Calculated properties

Crystal & Space group & Functional & Result \\
\hline
intermetallic Co₆IrPt & P6̄m2, #187 & r2SCAN & unscreened intraband plasma energy 5.50 eV; lowest principal unscreened plasma frequency 5.10 eV; −Re(ε)/Im(ε) at a wavelength of 633 nm 0.17; total solar absorptance of an opaque surface 32 %; VLT (10 nm film) 10 %; width of the energy range where the principal components of Re ε differ in sign 0.00 eV \\
intermetallic YNi₄ZnGa₂ & R3̄m, #166 & r2SCAN & unscreened intraband plasma energy 4.82 eV; lowest principal unscreened plasma frequency 3.78 eV; lowest bulk plasmon energy 14.46 eV; −Re(ε)/Im(ε) at a wavelength of 633 nm 0.54; total solar absorptance of an opaque surface 34 %; VLT (10 nm film) 32 % \\